Computed values

r2SCAN predicts that AgAl3As2Se2 (P-4m2, no. 115) has an electronic permittivity of 7.05, an ionic permittivity of 2.17, a refractive index of 2.66, a birefringence of 0.026, a reflectance below the gap of 0.205 and an electronic polarisability of 30.4 Å³ per formula unit.